Computed values

[r2SCAN + transition-state theory with r2SCAN vibrations] Ru2Si (Pnma), Si excess of 0.2 at.% (remark: this method missed its lab check on diffusion in compounds; a lower path may exist): Ea(Df.u., ∥ b, 300 °C) for net transport of whole formula units, non-tracer = 2.62 eV, lg(D∥b/(cm²/s)) for net, non-tracer transport of complete formula units, T = 100 °C = -37.9, lg(D∥b/(cm²/s)) for net, non-tracer transport of complete formula units, T = 300 °C = -25.5, lg(D∥b/(cm²/s)) for net, non-tracer transport of complete formula units, T = 400 °C = -22.1, b-axis D0 of the net-transport diffusivity of complete formula units, not tracer = 0.003 cm²/s, ΔV* of the net-transport diffusivity of whole formula units (not tracer), along b = 0.84 atomic volumes
[ωB97M-V/SMD//B3LYP-D4 with no outer waters] aqueous [NbF6]⁻ ion, S = 0 state in an octahedral environment: E(HOMO) = -13.325 eV, LUMO energy (may be a diffuse state) = -0.087 eV, solvation free energy (continuum model) = -189.6 kJ mol⁻¹, dipole moment about the center of mass = 0.01 D
[ωB97X-D3(BJ)] TaBr5 + N2H4 → Ta(NH2NH)Br4 + HBr protolysis transition state in the gas phase, elementary reaction 1 of 2 in the spin-singlet route: scissile Ta–Br bond distance = 3.76 Å, Mayer bond index of the Ta-Br bond that the reaction cleaves = 0.17, scissile H–N bond distance = 1.05 Å, Mayer bond index of the H-N bond that the reaction cleaves = 0.82, separation of the tantalum and nitrogen atoms between which the reaction forms a bond = 2.19 Å, Mayer bond order (MBO) of the Ta–N bond created during the reaction = 1.21
[r2SCAN on HSE06 geometries] beta-Si3N4 (P63/m), interstitial Ta, charge +3, spin 1, about S6 symmetry, nucleus: Ta with 6 N at 2.34 Å, part of the defect and with the most spin (remark: transition-metal guests' couplings missed their lab check; the orbital term is left out, and may be large; the isotropic part lacks core polarization; in a test radical the isotropic part was over 25% off the all-electron value): A_dip(¹⁸¹Ta) (A∥ = A_iso + 2A_dip) = 0.37 MHz
[PBE0-D3(BJ)] gas-phase reaction ReCp(C2Me2)(CO)2 → ReCp(CO)2 + butyne, C2Me2: 2-butyne, butyne: 2-butyne: r(Re-C), leaving ligand, reactant geometry = 2.185 Å, total Wiberg-Mayer bond order to the dissociating ligand = 1.00, total Bader charge of the departing ligand in the reactant complex = -0.22 e, electronic dissociation energy to unrelaxed fragments = 325 kJ mol⁻¹
[DFT-r2SCAN] N at the coincidence interface of Rh(111) with N-terminated WC-type TaN(0001), most open Rh site, solute density 1/1.00 nm⁻², coincidence cell 16:13, twist 13.9°, ε(TaN) = 1.5%, 1.5% (remark: not checked against measurements; an idealized interface, with no sites tried inside the TaN; the solute relaxes over 1 Å off that site): E_seg relative to an interstitial site in bulk Rh (negative if bound) = 0.84 eV
[transition-state theory on optB88-vdW//r2SCAN+rVV10] bare Ru(0001) slab, tricarbonyl(trimethylenemethane)ruthenium adsorbed on a full inhibitor layer of 3-hexyne (bound by hexyne → C6H9* + ½ H2; 3.2 per nm²), 1.57 nm² surface unit cell, gas-phase pressure of 10 Pa (remark: not checked against measurements; with estimated vibrations): log10 of the equilibrium fractional coverage of the molecular (non-dissociated) precursor state at 250 °C, ignoring its reactions = -9.4
[PBEsol on r2SCAN+rVV10 geometries] m-ZrO2 (111) slab in vacuum (P21/c, 5 cation layers), each face with 4 extra O in peroxide form per 49 Å² surface cell (remark: not checked against measurements): surface energy (mean of both faces, relative to the crystal and free O2 at 0 K) = 1.72 J m-2, ΔE vs. bulk m-phase (P21/c) and free O2 at 0 K = 531.7 meV per cation, ΔE_rxn for bare film + O2 → surface peroxide, per O added (negative if exothermic) = 0.340 eV, absolute vacuum-level difference between the two surfaces = 0.00 eV
[binary-encounter-Bethe (BEB) theory on Hartree-Fock orbitals with an ωB97M-V threshold] gaseous AlH2(CF3), name: dihydrido(trifluoromethyl)aluminium (remark: not checked against measurements): peak value of the total electron ionisation cross-section Q_ion = 7.83 Å², electron energy at the peak of the ionisation cross section = 92 eV
[PBE0-D3(BJ)/SMD//B3LYP-D4] wet-chemical Si-H bond oxidation by aqueous PAA (peracetic acid) in a Si(SiH3)2(OH)-H cluster representing silicon, 3 extra explicit H2O, [etchant] = 1 M, multistep oxidation pathway (remark: this method missed its lab check): Gibbs energy ΔG of the post-reactive complex relative to the reactants at infinite separation (25 °C) = -420.5 kJ mol⁻¹
[B2GP-PLYP-D3(BJ)//ωB97X-D3(BJ)] Ag–Cl bond in gas-phase AgCl (remark: not checked against measurements): BDE at 0 K = 3.08 eV
[CCSD(T)//PBE0-D3(BJ)] gas-phase reaction BH3(py) → BH3 + pyridine, py: pyridine: bond dissociation enthalpy at 298 K = 134.0 kJ mol⁻¹